First-principles data

Compound	Symmetry	Case	Method	Remark	Result
orthorhombic ordered Ge0.5Si0.5SbCl	Pmm2	-	DFT-LDA	-	density of states within about 0.2 eV of the Fermi level 0.380 states/eV per atom
trigonal TiS2	P-3m1	uniaxial [1-100] strain of +2.4%	AM05	-	mean Fermi velocity 3.220 10⁵ m/s
tetragonal Al4CuRu	P4/mmm	biaxially strained by +1% in the (001) plane	r2SCAN meta-GGA	-	density of states within about 0.2 eV of the Fermi level 0.320 states/eV per atom; energy relative to the unstrained cell 2.189 meV/atom; mean in-plane stress, positive in tension 2.069 GPa
monoclinic AgIn2Au3	C2/m	at a pressure of 6 GPa	r2SCAN meta-GGA	doubtful: two programs disagree under PBEsol	volume 18.4 Å³ per atom
tetragonal ordered W0.5Mo0.5O3	P4/mmm	at a pressure of 3 GPa	PET-OMAD-S (machine-learned potential)	-	volume 13.5 Å³ per atom
trigonal Cd3S2Te	P3m1	biaxially strained by -1% in the (0001) plane	Stillinger-Weber (force field)	-	energy relative to the unstrained cell 1.908 meV/atom; mean in-plane stress, positive in tension -1.128 GPa
trigonal AlCu2Ag	P3m1	-	PW91	-	volume 14.2 Å³ per atom
trigonal VTaCN	P31m	under uniaxial strain of +1.5% in the [11-20] direction, other dimensions fixed	r2SCAN meta-GGA	-	density of states within about 0.4 eV of the Fermi level 0.612 states/eV per atom; energy relative to the unstrained cell 3.871 meV/atom; uniaxial stress, positive in tension 8.202 GPa